With r²SCAN+rVV10, we obtain for Ca4NF5 (P2/m) a calculated energy gap of 2.80 eV.
With r²SCAN+rVV10, we obtain for Mn2TiTe4 (C2/m) a volume per atom of 25.5 Å³/atom.